First-principles data

Crystal; Case; Theory; Remark; ¹¹⁵In quadrupole coupling C_Q (eQV_zz/h) [MHz]; Quadrupole asymmetry parameter η
a-InGaZnO4 at a low density of 5.53 g/cm³; In atom (bonded to 6 O at 2.11 to 2.31 Å), quenched structure 3, no defects; r2SCAN; "such values missed their lab check, which had only other elements; a learned potential made the glass"; 131; 0.21